Computed values

Al3SiCP2N in Cm, no. 8
functional: HSE06 hybrid DFT
formation enthalpy: -0.42 eV/atom

KTlC2O6 in R-3, no. 148
functional: WC
calculated direct gap Eg,dir: 2.659 eV

Ti3Br2Cl4 in P3m1, no. 156
functional: r2SCAN+D3(BJ)
orientationally averaged effective hole mass (harmonic average): 0.906 mₑ

SrMg2PbTe4 in P2/m
functional: HSE06 hybrid DFT
formation enthalpy: -1.06 eV/atom

C10H10Ru in Pnma, no. 62, +4.5% shear strain between [100] and [001]
functional: HSE06+D3
mean NN distance: 1.131 Å
minimum distance from Ru to its nearest neighbors: 2.168 Å
maximum first-shell bond length around ruthenium: 2.179 Å

Sc2Al3SiGe in P1, no. 1
functional: GGA-PBEsol
V/N: 17.0 Å3/atom

Ni2V2Se3S3 in Pm, no. 6
functional: GGA-PBEsol
formation enthalpy: -0.65 eV/atom

Sn5S7 in P-3m1, -1.6% biaxial strain in the (0001) plane
functional: r2SCAN+rVV10
V/N: 22.9 Å3/atom

Sr2FeAsO6 in I4/m, spins alternating (110) planes
functional: GW (G0W0@r2SCAN)
remark: doubtful: differences from other cells or methods may come from unequal k-meshes, smearings or other settings
E_onset (α = 10 μm⁻¹): 3.786 eV
optical reflectance for 589 nm light: 16.68 %
refractive index n (λ = 589 nm): 2.381
refractive index n (λ = 193 nm): 1.570
optical constant k at λ = 193 nm: 0.807

Mn2RuC6N6 in P-31m, no. 162
functional: WC
magnetization M: 0.00 μ_B/atom

Li2Ta2SeO3 in P3m1, no. 156
functional: GGA-PBEsol
V/N: 11.5 Å3/atom

BaHfTa2O8 in P-3m1
functional: HSE06 hybrid DFT
formation enthalpy: -3.17 eV/atom